Computed values

At the HSE06 on r2SCAN+rVV10 geometries level, monoclinic P21/c ZrO2 co-doped with Si (3.12%) and Ce (3.12%) on the cation sublattice (fully relaxed, single Zr30SiCeO64 SQS) (remark: not checked against measurements) shows a highest filled level relative to the polar Pca21 phase's (aligned at the anions) of -0.01 eV and a lowest empty level relative to the polar Pca21 phase's (aligned at the anions) of 0.14 eV.
At the r2SCAN+rVV10 with spin–orbit coupling level, ZrNCl (β form, freestanding monolayer) with P in place of one Cl atom (remark: such values missed their lab check) shows a transition level above valence band (+2/+1) of -0.06 eV, a transition level below conduction band (+2/+1) of 2.25 eV, a transition level relative to the vacuum level (+2/+1) of -7.00 eV, a transition level above valence band (+1/0) of 1.09 eV, a transition level below conduction band (+1/0) of 1.10 eV and a transition level relative to the vacuum level (+1/0) of -5.86 eV.
According to r2SCAN+rVV10, layered hexagonal (held flat) ZnS (stress-free) has a mean Bader charge of Zn of 1.01 e and a mean Bader charge of S of -1.01 e.
At the TASK on r2SCAN geometries level, Si (Fd-3m) with S on 0.781% of the Si sites (3.9×10²⁰ cm⁻³) (periodic array of neutral dopants, at the undoped r2SCAN lattice, no spin-orbit coupling) (remark: not checked against measurements; its carriers are neither clearly free nor bound) shows a shift of the valence band edge on doping (aligned at the host's cores) of -0.047 eV, a spectral weight kept by the valence band edge of 97 % and a share of the valence band edge on S of 0.7 %.
According to rev-vdW-DF2//r2SCAN+rVV10, the ligand transfer F* + TiCl4 → Cl* + TiFCl3, which hands Cl to a top In atom (originally bonded to 6 F; already with 2 Cl in place of as many F) on InF3 (01-12) (surface area of 1.17 nm² per cell) (remark: not checked against measurements) has an adsorption energy before reaction (negative if bound) of -1.51 eV.
According to r²SCAN, an As dangling bond (backed by one As, one Ga and one In) with added O near the interface of Al2O3 on As-terminated In0.5Ga0.5As(001) (0.9 Å into the In0.5Ga0.5As from interface 1, the upper As-terminated (001) face of In0.5Ga0.5As against Al2O3) (remark: one site in one model; the carrier is trapped on other atoms nearby; the site was built around H, so may be tight; a lower structure may be missing; the passivant also bonds to other atoms; not checked against measurements) has a binding energy (positive if bound) relative to a free O atom (charge 0 before and after) of 4.66 eV.
According to HSE06-D3(BJ)//r2SCAN+rVV10 with a ωB97M-V cluster correction, the etch step (*N)2(*NH)SiF + HF(g) + H2O(g) → (*N)2SiF2···*NH2 + H2O(g) (HF adding across the Si-N back bond (to *NH), with H2O as the proton's relay; biaxially strained by -2%) on NH2/NH-terminated β-Si3N4(0001) (6.0 NH2/nm², 6.0 NH/nm²) (simulation cell of 1.44 nm²) (remark: not checked against measurements) has a co-adsorption energy of both molecules before reaction (negative if bound) of -1.25 eV.
According to optB88-vdW//rev-vdW-DF2, the H-transfer step CH3OH(ad) + hfac(ad) → CH3O(ad) + hfacH(ad) on the (100) facet of Ir (Hhfac: hexafluoroacetylacetone (enol), hfac: hexafluoroacetylacetonate) (remark: not checked against measurements) has a reaction energy (each species adsorbed separately) of -0.32 eV.